{"compound": "rock-salt TaC", "system": "V_Ta-In_Ta complex, in the lowest form on its migration path", "method": "DFT (PBEsol)", "remark": "a rival form or path lies close; not checked against measurements", "relaxation volume [Å³]": 1.3}
{"compound": "wurtzite AlN", "space_group": "P63mc", "system": "Zn_Al-Ge_Al complex, in its lowest form at each charge", "method": "DFT (r2SCAN)", "remark": "the pair may not be bound; not checked against measurements", "relaxation volume (charge -2, Fermi level at the valence band top) [Å³]": 13.5, "relaxation volume (charge -2, Fermi level at the conduction band bottom) [Å³]": 0.0, "slope of the formation energy with tensile biaxial strain in the (001) plane (charge -2, Fermi level at the valence band top) [meV/%]": -339, "slope of the formation energy with tensile strain under uniaxial stress along [100] (charge -2, Fermi level at the valence band top, minimum over orientations) [meV/%]": -126, "slope of the formation energy with tensile strain under uniaxial stress along [100] (charge -2, Fermi level at the valence band top, maximum over orientations) [meV/%]": -115}
{"compound": "4H-SiC", "system": "vanadium on the Si site paired with Mg on the Si site, in its lowest form at each charge", "method": "DFT (r2SCAN)", "remark": "not checked against measurements", "relaxation volume (charge -1, Fermi level at the valence band top) [Å³]": 9.7, "relaxation volume (charge -1, Fermi level at the conduction band bottom) [Å³]": 9.3, "slope of the formation energy with tensile biaxial strain in the (001) plane (charge -1, Fermi level at the valence band top) [meV/%]": -263, "slope of the formation energy with tensile strain under uniaxial stress along [100] (charge -1, Fermi level at the valence band top, minimum over orientations) [meV/%]": -109, "slope of the formation energy with tensile strain under uniaxial stress along [100] (charge -1, Fermi level at the valence band top, maximum over orientations) [meV/%]": -103}
{"compound": "zinc-blende GaSb", "system": "H_i-V_Sb complex, in its lowest form at each charge", "method": "hybrid DFT (HSE06)", "remark": "not checked against measurements", "relaxation volume (charge 0) [Å³]": -15.9, "slope of the formation energy with tensile biaxial strain in the (001) plane (charge 0, minimum over orientations) [meV/%]": 15, "slope of the formation energy with tensile biaxial strain in the (001) plane (charge 0, maximum over orientations) [meV/%]": 155, "slope of the formation energy with tensile strain under uniaxial stress along [110] (charge 0, minimum over orientations) [meV/%]": -7, "slope of the formation energy with tensile strain under uniaxial stress along [110] (charge 0, maximum over orientations) [meV/%]": 143}
{"compound": "corundum (Al2O3)", "system": "Y_Al-F_O complex, in its lowest form at each charge", "method": "DD-r²SCAN", "remark": "not checked against measurements", "relaxation volume (charge -1, Fermi level at the valence band top) [Å³]": 18.1, "relaxation volume (charge -1, Fermi level at the conduction band bottom) [Å³]": 10.1, "slope of the formation energy with tensile biaxial strain in the (001) plane (charge -1, Fermi level at the valence band top) [meV/%]": -765, "slope of the formation energy with tensile strain under uniaxial stress along [100] (charge -1, Fermi level at the valence band top, minimum over orientations) [meV/%]": -308, "slope of the formation energy with tensile strain under uniaxial stress along [100] (charge -1, Fermi level at the valence band top, maximum over orientations) [meV/%]": -200}
{"compound": "quartz (SiO2)", "space_group": "P3221", "system": "P_Si-Mg_Si complex, in its lowest form at each charge", "method": "HSEsol", "remark": "not checked against measurements", "relaxation volume (charge 0) [Å³]": 7.0}
{"compound": "beta-Ga2O3", "space_group": "C2/m", "system": "Mg_Ga-Hf_Ga complex, in its lowest form at each charge", "method": "DFT (r2SCAN)", "remark": "not checked against measurements", "relaxation volume (charge 0) [Å³]": 10.4, "slope of the formation energy with tensile biaxial strain in the (001) plane (charge 0) [meV/%]": -162, "slope of the formation energy with tensile strain under uniaxial stress along [100] (charge 0) [meV/%]": -39}
{"compound": "wurtzite BeO", "system": "Li_Be-B_Be complex, in its lowest form at each charge", "method": "HSEsol", "remark": "not checked against measurements", "relaxation volume (charge +1, Fermi level at the valence band top) [Å³]": 2.6, "relaxation volume (charge +1, Fermi level at the conduction band bottom) [Å³]": 10.6, "slope of the formation energy with tensile biaxial strain in the (001) plane (charge +1, Fermi level at the valence band top) [meV/%]": -8, "slope of the formation energy with tensile strain under uniaxial stress along [100] (charge +1, Fermi level at the valence band top, minimum over orientations) [meV/%]": -19, "slope of the formation energy with tensile strain under uniaxial stress along [100] (charge +1, Fermi level at the valence band top, maximum over orientations) [meV/%]": 23}